First-principles data

compound & system & method & remark & result \\
\hline
gas-phase reaction WCl5 + SiF(OSiH3)3 → WCl4F + SiCl(OSiH3)3 & second reactant: a molecular model of a fluoride; surface modeled: silica & CCSD(T)//ωB97X-D3(BJ) & not checked against measurements; strong spin-orbit coupling is left out & reaction enthalpy at 298 K 38.5 kJ/mol \\
vapor-phase ligand metathesis of SiH(CH3)3 with SiH2Cl2 giving SiHCl(CH3)2 and SiH2ClCH3 & - & r2SCAN-D4//ωB97X-D3(BJ) & not checked against measurements & reaction enthalpy at 298 K -20.5 kJ/mol \\
vapor-phase ligand metathesis of HfF4 with SiH2Cl2 giving HfClF3 and SiH2ClF & - & ωB97M-V//ωB97X-D3(BJ) & not checked against measurements & reaction enthalpy at 298 K -22.5 kJ/mol; Gibbs energy of reaction at 100 °C and 1 bar -28.5 kJ/mol; Gibbs energy of reaction at 200 °C and 1 bar -29.9 kJ/mol; Gibbs energy of reaction at 300 °C and 1 bar -31.3 kJ/mol; Gibbs energy of reaction at 400 °C and 1 bar -32.6 kJ/mol \\
gas-phase reaction CH3NHCN → CH3NCN + H & - & RPBE//PBE0-D3(BJ) & not checked against measurements & reaction enthalpy at 298 K 337.4 kJ/mol \\
the gas-phase reaction Hf(iBu)(NMe2)3 → HfH(NMe2)3 + Me2C=CH2 & - & r2SCAN-D4//PBE0-D3(BJ) & not checked against measurements & reaction enthalpy at 298 K 100.6 kJ/mol \\
gas-phase reaction WCl5 + Si(CH3)(OSiH3)3 → W(CH3)Cl4 + SiCl(OSiH3)3 & second reactant: a molecular model of a methyl; surface modeled: a low-k organosilicate & PBE0-D3(BJ)//ωB97X-D3(BJ) & not checked against measurements; strong spin-orbit coupling is left out & reaction enthalpy at 298 K 3.7 kJ/mol \\
gas-phase reaction AlH(CH3)F → AlHF + CH3 & - & r2SCAN-D4//PBE0-D3(BJ) & not checked against measurements & reaction enthalpy at 298 K 323.0 kJ/mol \\
gas-phase reaction Sn(NEtMe)2 → SnH(NEtMe) + MeN=CHMe & - & ωB97M-V//PBE0-D3(BJ) & not checked against measurements & reaction enthalpy at 298 K 107.2 kJ/mol; Gibbs energy of reaction at 298 K and 1 bar 52 kJ/mol; Gibbs energy of reaction at 500 K and 1 bar 11 kJ/mol; Gibbs energy of reaction at 700 K and 1 bar -29 kJ/mol \\
gas-phase reaction TeH(OMe) → Te + MeOH & - & ωB97M-V//PBE0-D3(BJ) & not checked against measurements; spin-orbit coupling is treated only roughly & reaction enthalpy at 298 K 37.0 kJ/mol; Gibbs energy of reaction at 298 K and 1 bar 4 kJ/mol; Gibbs energy of reaction at 500 K and 1 bar -18 kJ/mol; Gibbs energy of reaction at 700 K and 1 bar -40 kJ/mol \\
the gas-phase reaction Ru(iPr-amd)2 + H2O → Ru(OH)(iPr-amd) + HiPr-amd & iPr-amd: N,N'-diisopropylacetamidinato & ωB97M-V//PBE0-D3(BJ) & not checked against measurements & reaction enthalpy at 298 K 115.6 kJ/mol; Gibbs energy of reaction at 298 K and 1 bar 90 kJ/mol; Gibbs energy of reaction at 500 K and 1 bar 74 kJ/mol; Gibbs energy of reaction at 700 K and 1 bar 58 kJ/mol \\
gas-phase reaction CH3CHNC(CH3)NC(CH2)CH3 → CH3CHNC(CH3)NH + CH2CCH2 & - & r2SCAN+rVV10//PBE0-D3(BJ) & not checked against measurements & reaction enthalpy at 298 K 142.9 kJ/mol \\
vapor-phase ligand metathesis of SiBr4 with BH3 giving SiHBr3 and BH2Br & - & ωB97M-V//ωB97X-D3(BJ) & not checked against measurements & reaction enthalpy at 298 K -8.0 kJ/mol; Gibbs energy of reaction at 100 °C and 1 bar -19.8 kJ/mol; Gibbs energy of reaction at 200 °C and 1 bar -23.2 kJ/mol; Gibbs energy of reaction at 300 °C and 1 bar -26.6 kJ/mol; Gibbs energy of reaction at 400 °C and 1 bar -30.0 kJ/mol \\
homogeneous gas reaction RhCl(CO)2 + H → Rh(CO)2 + HCl (abstraction by H) & - & PW6B95-D3(BJ)//ωB97X-D3(BJ) & the same calculation in ωB97M-V missed its lab check on transition metals' reaction enthalpies & reaction enthalpy at 298 K -76.9 kJ/mol \\
gas-phase reaction InMe2(O2CH) → InHMe2 + CO2 & - & PBE0-D3(BJ) & not checked against measurements & reaction enthalpy at 298 K 112.3 kJ/mol; reaction entropy at 298 K and 1 bar 146 J/(mol K) \\
the gas-phase reaction Al(N(CH3)2)(C2H5)2 → Al(N(CH3)2) + CH3CH2CH2CH3 & - & r2SCAN-D4//PBE0-D3(BJ) & not checked against measurements & reaction enthalpy at 298 K 111.8 kJ/mol \\
gas-phase reaction W(OtBu)6 + NH3 → W(NH2)(OtBu)5 + tBuOH & - & PBE0-D3(BJ) & not checked against measurements & reaction enthalpy at 298 K 42.1 kJ/mol; reaction entropy at 298 K and 1 bar 45 J/(mol K) \\
the gas-phase reaction Ti(C5Me5)(OMe)3 + H2O → Ti(OH)(OMe)3 + C5Me5H & - & PBE0-D3(BJ) & not checked against measurements & reaction enthalpy at 298 K 19.8 kJ/mol; reaction entropy at 298 K and 1 bar 69 J/(mol K) \\
gas-phase reaction Al(N(CH3)2)F2 → Al(CH3NCH2)F + HF & - & PBE0-D3(BJ) & not checked against measurements & reaction enthalpy at 298 K 361.6 kJ/mol; reaction entropy at 298 K and 1 bar 160 J/(mol K) \\
gas-phase reaction Al(CH3CH(CH2)CH3)2(Me-amd) → AlH(CH3CH(CH2)CH3)(Me-amd) + CH3C(CH2)CH3 & Me-amd: N,N'-dimethylacetamidinate & ωB97M(2)//PBE0-D3(BJ) & not checked against measurements & reaction enthalpy at 298 K 104.6 kJ/mol \\
gas-phase reaction Se(SiMe3)2 + H2O → Se(SiMe3)(OH) + SiHMe3 & - & r2SCAN-D4//PBE0-D3(BJ) & not checked against measurements & reaction enthalpy at 298 K 189.7 kJ/mol \\
gas-phase reaction BHCl2 → BCl2 + H & - & optB88-vdW//PBE0-D3(BJ) & not checked against measurements & reaction enthalpy at 298 K 426.8 kJ/mol \\
the gas-phase reaction Si(CH3)3(N(CH3)2) → Si(CH2)(CH3)(N(CH3)2) + CH4 & - & r2SCAN-D4//PBE0-D3(BJ) & not checked against measurements & reaction enthalpy at 298 K 196.7 kJ/mol \\
gas-phase reaction between SiH2Cl2 and SiCl2 yielding the insertion product SiH2ClSiCl3 & - & CCSD(T)//ωB97X-D3(BJ) & - & reaction enthalpy at 298 K -134.0 kJ/mol \\
gas-phase reaction tmeda → CH3N(CH3)CH2CH2 + N(CH3)2 & tmeda: tetramethylethylenediamine & r2SCAN+rVV10//PBE0-D3(BJ) & not checked against measurements & reaction enthalpy at 298 K 285.0 kJ/mol \\